DFT results

Calculations on the reaction O-Y(MeCp)2* + H2O → O-Y(MeCp)(OH)* + MeCpH (co-reactant's ligand exchange; following O-H* + Y(MeCp)3 → O-Y(MeCp)2* + MeCpH; the grafted Y is bonded to one O and one OH of the surface) on α-cristobalite SiO2(101) with 4.9 single silanols per nm² (1.63 nm² cell) with HSE06-D3(BJ)//r2SCAN+rVV10 yield a calculated thin-slab band gap with surface states for the starting surface of 4.50 eV, a position of the slab's highest filled level on the vacuum scale prior to the reaction step of -5.79 eV, a vacuum-aligned lowest empty level of the slab before the surface reaction of -1.29 eV, a calculated energy gap of the thin slab including surface states at the reaction's saddle point of 4.30 eV, a calculated E_gap (thin slab, incl. surface states, after reaction, any gas product removed) of 4.89 eV and a highest occupied level of the slab relative to the vacuum level after the reaction and removal of any gaseous product of -6.46 eV.